Simulation summary

Crystal & Symmetry & Theory & Other spins edge below the valence band top [eV] & Other spins edge above the conduction band bottom [eV] \\
\hline
K3InNp2S6 & C2/m & r²SCAN+rVV10 & 2.14 & 0.34 \\
KRaGdWO6 & F-43m & r2SCAN & 0.01 & 0.15 \\